Compound; System; Functional; Remark; Ground-state partial charge on O from Bader analysis [e]; Final-state partial charge on O from Bader analysis, including the charge of the core hole [e]
hydroxylated monoclinic (-111) HfO2 with surface densities of 2.3 × 10¹⁴ cm⁻² terminal OH, 2.3 × 10¹⁴ cm⁻² bridging OH and 2.3 × 10¹⁴ cm⁻² H2O; "surface O atom (bonded to 2 H and Hf; donating an H bond to F; 0.2 Å above the adsorbate-free surface's top heavy atom) beside reacted HF (split into F (on Hf) and H (on O)), adsorbate coverage of 0.76 per nm²"; r²SCAN on r²SCAN+rVV10 geometries; other products may be lower; -1.33; -1.04